Simulation summary

Within r²SCAN, vacancy-assisted Ru migration in Al₃Ti (I4/mmm, #139) (starting from Ru_Al + V_Al, lowest-energy pair with Ru moved to the Ti site) (remark: not checked against measurements; the host rearranges differently round the pair and the lone vacancy) is found to have a vacancy–solute binding energy, positive for attraction of 0.92 eV. Vacancy-assisted Ti migration in AlRh (Pm3̄m, #221) (Rh-site substitutional–vacancy pair, vacancy also on the Rh site) was studied in optB86b-vdW on r2SCAN geometries (remark: not checked against measurements), where its vacancy–solute binding energy, positive for attraction equals 0.15 eV.